Computed values

* B2 PdCu in Pm-3m, cubic, point defect Re_Pd, 1/16 substitution: LDA (remark: doubtful: it includes the strain energy of another functional's geometry) substitution energy 1.9 eV
* rock salt ScS, point defect Nb_Sc, 1/16 substitution: r²SCAN (remark: doubtful) substitution energy 2.9 eV
* tetragonal Mg2AgAlTe4 in I-42m, tetragonal, point defect Ti_Al, 1/5 substitution: r2SCAN+rVV10 substitution energy 0.3 eV
* Be4FeSi in F-43m, Ru substituting for Fe, 1 in 8: PET-OMat-S (machine-learned potential) substitution energy -0.6 eV
* monoclinic ZnWO4, point defect As_O (2-fold site), 1/16 substitution: GGA-PBEsol substitution energy 6.0 eV
* tetragonal CaNiAsN in P4/nmm, tetragonal, point defect Ba_Ca, 1/8 substitution: rev-vdW-DF2 (remark: doubtful: it includes the strain energy of another functional's geometry) substitution energy 1.0 eV
* tetragonal GaAs in P4_2/mnm, tetragonal, point defect Bi_As, 1/16 substitution: HSE substitution energy 1.2 eV
* orthorhombic In7AlP2As6 in Pmm2, orthorhombic, point defect N_P (next to 4 In), 1/4 substitution: HSE (remark: doubtful: it includes the strain energy of another functional's geometry) substitution energy 1.5 eV
* tetragonal BaPt2P in I4_1/amd, tetragonal, point defect Se_P, 1/8 substitution: SG4 substitution energy 0.2 eV
* CaF2-type NiSi2, point defect Be_Ni, 1/8 substitution: r²SCAN substitution energy 2.3 eV
* tetragonal HfTa3C4 in I4/mmm, tetragonal, point defect Nb_Ta (site 1 of 2), 1/12 substitution: BEEF-vdW (remark: doubtful: it includes the strain energy of another functional's geometry) substitution energy 0.1 eV
* orthorhombic ordered PbSe0.5Te0.5 in Pmm2, orthorhombic, point defect P_Se, 1/8 substitution: r2SCAN-L (remark: doubtful: it includes the strain energy of another functional's geometry) substitution energy 2.1 eV
* Cd2HgS3 in Cm, Se substituting for S (site 2 of 6), 1 in 18: GGA-PBEsol substitution energy 0.2 eV
* cubic Ba2CdPoO6 in Fm-3m, cubic, point defect As_Po, 1/4 substitution: AM05 (remark: doubtful: it includes the strain energy of another functional's geometry) substitution energy -0.5 eV
* TiRh3 in Pm-3m, Mo substituting for Ti, 1 in 8: HSE substitution energy 1.5 eV
* tetragonal ScHf2Zr4Ti in P4/mmm, tetragonal, point defect Mg_Ti, 1/4 substitution: GGA-PBEsol substitution energy -0.1 eV
* trigonal Sr3TiFe2O9 in P-3m1, trigonal, point defect Ru_Fe, 1/6 substitution: r2SCAN+rVV10 substitution energy 0.7 eV
* hexagonal Nb4ZnSnC2 in P-6m2, hexagonal, point defect Cd_Zn, 1/4 substitution: HSE substitution energy 0.2 eV
* tetragonal TiNb2Si2 in P4/mbm, tetragonal, point defect Ge_Si, 1/12 substitution: r2SCAN+SOC substitution energy 0.5 eV
* orthorhombic CaZnHf2N4 in Cmcm, orthorhombic, point defect Sc_Ca, 1/4 substitution: PET-MAD-S 1.6 (machine-learned potential) substitution energy -0.2 eV
* trigonal MoP in P3m1, trigonal, point defect Bi_Mo, 1/18 substitution: r²SCAN substitution energy 6.1 eV
* tetragonal zircon BiVO4 in I4_1/amd, tetragonal, point defect Cd_Bi, 1/6 substitution: GGA-PBEsol substitution energy 2.6 eV
* delta-FeAl3Si2 in Pbcn, orthorhombic, point defect Zn_Al (10-fold site), 1/12 substitution: LDA substitution energy 0.3 eV
* monoclinic Sc5CCl8 in C2/m, monoclinic, point defect S_Cl (site 2 of 4), 1/16 substitution: r²SCAN substitution energy 0.4 eV
* monoclinic Sr2TaN3 in C2/c, monoclinic, point defect P_N (site 1 of 4), 1/12 substitution: SCAN (remark: doubtful: it includes the strain energy of another functional's geometry) substitution energy 1.4 eV
* BiGaTeO6 in P312, Ge substituting for Ga, 1 in 6: r2SCAN-L (remark: doubtful: it includes the strain energy of another functional's geometry) substitution energy 2.2 eV
* A15 Ta3Au, point defect Nb_Au, 1/8 substitution: HSE (remark: doubtful: it includes the strain energy of another functional's geometry) substitution energy -0.9 eV
* geikielite (MgTiO3), point defect Sn_Ti, 1/8 substitution: AM05 (remark: doubtful: it includes the strain energy of another functional's geometry) substitution energy 4.6 eV
* trigonal Ag2IrF6 in P-31m, trigonal, point defect Pb_Ag, 1/6 substitution: N12 (remark: doubtful: it includes the strain energy of another functional's geometry) substitution energy -2.7 eV
* tetragonal HfNi2B2 in I4/mmm, tetragonal, point defect Zr_Hf, 1/5 substitution: HSE substitution energy 0.0 eV
* body-centered cubic Au, point defect Nb_Au, 1/32 substitution: GGA-PBEsol substitution energy 0.0 eV
* monoclinic InGa7P6Sb2 in Pm, monoclinic, point defect Sn_Sb (next to 3 Ga and 1 In), 1/4 substitution: HSE (remark: doubtful: it includes the strain energy of another functional's geometry) substitution energy 1.1 eV